Calculated properties

## MnPtTe2 (space group P-3m1)
PBE results
net magnetic moment: 0.9 μB/atom

## Ru-Ag compound RuAg (space group Cmmm, #65), under an applied pressure of 9 GPa
PBE results
net magnetic moment: 0.4 μB/atom